Simulation summary

At the r2SCAN level, CsAcO2 (space group R-3m) shows a mean Bader atomic volume of cesium of 33.4 Å^3, a mean Bader atomic volume of actinium of 22.9 Å^3 and a mean Bader atomic volume of oxygen of 17.6 Å^3.

At the r2SCAN level, Ti3Fe2In (space group P4/mmm) shows a mean Bader atomic volume of titanium of 11.2 Å^3, a mean Bader atomic volume of iron of 17.7 Å^3 and a mean Bader atomic volume of indium of 23.9 Å^3.

According to r2SCAN, tetragonal As2CeLaO2Zn2 (space group P4mm) has a mean Bader atomic volume of lanthanum of 19.7 Å^3, a mean Bader atomic volume of cerium of 19.1 Å^3, a mean Bader atomic volume of zinc of 14.2 Å^3, a mean Bader atomic volume of arsenic of 28.1 Å^3 and a mean Bader atomic volume of oxygen of 13.1 Å^3.

According to r2SCAN, monoclinic As3Na5Si (space group P2_1/c) has a mean Bader atomic volume of sodium of 10.6 Å^3, a mean Bader atomic volume of silicon of 15.0 Å^3 and a mean Bader atomic volume of arsenic of 45.4 Å^3.

At the r2SCAN level, TiAu3Zn5 (space group P63/mcm) shows a mean Bader atomic volume of titanium of 11.2 Å^3, a mean Bader atomic volume of gold of 21.9 Å^3 and a mean Bader atomic volume of zinc of 12.6 Å^3.

At the r2SCAN+rVV10 level, triclinic Br7RbSb2 (space group P-1) shows a mean Bader atomic volume of rubidium of 30.2 Å^3, a mean Bader atomic volume of antimony of 22.4 Å^3 and a mean Bader atomic volume of bromine of 38.1 Å^3.

According to r2SCAN, tetragonal Ba2GeIn7 (space group P-4m2) has a mean Bader atomic volume of barium of 30.2 Å^3, a mean Bader atomic volume of indium of 29.7 Å^3 and a mean Bader atomic volume of germanium of 28.8 Å^3.

According to r2SCAN+rVV10, C14H36Cd2Cl8N6 (space group P-1) has a mean Bader atomic volume of nitrogen of 9.8 Å^3, a mean Bader atomic volume of hydrogen of 5.3 Å^3, a mean Bader atomic volume of cadmium of 19.5 Å^3, a mean Bader atomic volume of carbon of 7.6 Å^3 and a mean Bader atomic volume of chlorine of 33.2 Å^3.

According to r2SCAN, hexagonal ReSi3U2 (space group P6_3/mmc) has a mean Bader atomic volume of uranium of 18.9 Å^3, a mean Bader atomic volume of rhenium of 18.7 Å^3 and a mean Bader atomic volume of silicon of 14.6 Å^3.

At the r2SCAN level, hexagonal AlNbPt (space group P6_3/mmc) shows a mean Bader atomic volume of niobium of 14.3 Å^3, a mean Bader atomic volume of platinum of 26.2 Å^3 and a mean Bader atomic volume of aluminum of 6.9 Å^3.

According to r2SCAN, orthorhombic Cu2Pt5Rh (space group Pbam) has a mean Bader atomic volume of rhodium of 13.9 Å^3, a mean Bader atomic volume of platinum of 16.0 Å^3 and a mean Bader atomic volume of copper of 9.9 Å^3.

According to r2SCAN, BaGaGeH (space group P3m1) has a mean Bader atomic volume of barium of 26.8 Å^3, a mean Bader atomic volume of gallium of 19.0 Å^3, a mean Bader atomic volume of germanium of 30.8 Å^3 and a mean Bader atomic volume of hydrogen of 8.5 Å^3.

At the r2SCAN level, rhombohedral F12LiRh3Tl2 (space group R-3m) shows a mean Bader atomic volume of lithium of 2.9 Å^3, a mean Bader atomic volume of thallium of 32.9 Å^3, a mean Bader atomic volume of rhodium of 12.0 Å^3 and a mean Bader atomic volume of fluorine of 13.6 Å^3.

At the r2SCAN+rVV10 level, Ca3OTe2 (space group C2/c) shows a mean Bader atomic volume of calcium of 14.3 Å^3, a mean Bader atomic volume of oxygen of 17.9 Å^3 and a mean Bader atomic volume of tellurium of 50.2 Å^3.

According to r2SCAN, cubic NiSn2 (space group Fm-3m) has a mean Bader atomic volume of nickel of 15.2 Å^3 and a mean Bader atomic volume of tin of 22.5 Å^3.

At the r2SCAN+U+rVV10 level, monoclinic nickel formate dihydrate (C2H6NiO6) (space group P2_1/c) shows a mean Bader atomic volume of nickel of 8.9 Å^3, a mean Bader atomic volume of hydrogen of 2.9 Å^3, a mean Bader atomic volume of carbon of 6.2 Å^3 and a mean Bader atomic volume of oxygen of 15.7 Å^3.